Simulation summary

According to PBE, a (110)-oriented surface of PbGe<sub>5</sub> (#12) (8.0 Å thin film) has a work function Φ of 4.3 eV.
According to LDA, a (0001) film of copper (thickness ≈ 14 Å, Co substituted for the outermost Cu) has a work function Φ of 5.3 eV.
At the PBEsol level, a (0001)-oriented surface of hcp cobalt metal (#194) (11.9 Å thin film) shows a work function Φ of 5.1 eV. Measurements on it find a work function of 5.2 eV (single crystal, (0001) face, angle-resolved photoemission).
According to RPBE, a (010)-oriented surface of CoFe (#65) (4.0 Å thin film) has a work function Φ of 4.5 eV.
At the PBE+D3(BJ) level, a sheet of CuSnO2 (P4mm) (2 layers) (remark: doubtful) shows a work function Φ of 5.0 eV.
At the PBEsol level, a neutral S-site vacancy in a sheet of tantalum disulphide (periodic cell with 36 atoms) (remark: doubtful) shows a work function Φ of 5.2 eV.
According to r2SCAN, the (110) surface of Hf2PtCu (P4/mmm) (7.0 Å film) has a work function Φ of 4.0 eV.
At the PBE level, a (10-10)-oriented surface of NaHg<sub>2</sub> (#191) (13.5 Å thin film) shows a work function Φ of 3.8 eV.
According to vdW-DF-C09, a (100)-oriented surface of lithium iron arsenide (#129) (7.6 Å thin film) has a work function Φ of 4.0 eV.
At the PBEsol level, a vanadium-for-Mo substitution in a sheet of molybdenum(IV) selenide (8.33% V-doped) shows a work function Φ of 5.4 eV.
At the PBE level, a (110)-oriented surface of bcc elemental chromium (8.0 Å thin film) (remark: doubtful) shows a work function Φ of 3.9 eV. In experiments on Cr (α, bcc, Im-3m), the work function is 4.5 eV.
According to PBEsol, a (010)-oriented surface of CoNiGeSi (#26) (11.6 Å thin film) has a work function Φ of 4.4 eV.
At the LDA level, a (11-20)-oriented surface of ordered PbSe<sub>0.5</sub>Te<sub>0.5</sub> (#166) (6.7 Å thin film) shows a work function Φ of 4.5 eV.
According to PBE+D3(BJ), a sheet of NbSnS<sub>4</sub> (#10) (2-layer-thick film) has a work function Φ of 5.7 eV.
At the revPBE level, a (101)-oriented surface of Ta<sub>2</sub>Co (#140) (7.7 Å thin film) shows a work function Φ of 3.7 eV.
At the PBEsol level, a (100)-oriented surface of InB<sub>2</sub>P<sub>3</sub> (#44) (5.1 Å thin film) shows a work function Φ of 5.3 eV.
According to PBE, a (0001)-oriented surface of 4H-metallic silver (4.8 Å thin film) (remark: doubtful: the k-mesh, or the interpolation on it, may be too coarse) has a work function Φ of 4.6 eV. In experiments on Ag (Fm-3m), the work function is 4.5 eV (value at 0 K).
At the PBEsol level, the (110) surface of RuCoSi2 (P4/mmm) (8.1 Å film) shows a work function Φ of 4.8 eV.
According to r2SCAN, a (110)-oriented surface of TiRuNiAl (#99) (6.4 Å thin film) has a work function Φ of 4.6 eV.
According to PBE, a (010)-oriented surface of ordered W<sub>0.5</sub>Mo<sub>0.5</sub>GeSi (#38) (7.0 Å thin film) has a work function Φ of 4.3 eV.
According to BLYP, a (11-20)-oriented surface of LiFeN (#186) (4.4 Å thin film) (remark: doubtful) has a work function Φ of 3.1 eV.
At the SCAN level, a (001) film of Ta<sub>3</sub>Ge<sub>2</sub>Si<sub>4</sub> (approximately 13 Å in thickness, {0001}-oriented with respect to the parent hexagonal axes) shows a work function Φ of 4.3 eV.
At the PBE level, a (10-10)-oriented surface of anti-CdI2-type ditantalum carbide (10.7 Å thin film) shows a work function Φ of 3.7 eV.
At the PBE+D3(BJ) level, a sheet of PtPdTe<sub>2</sub>Se<sub>2</sub> (#6) (2-layer-thick film) (remark: doubtful) shows a work function Φ of 5.3 eV.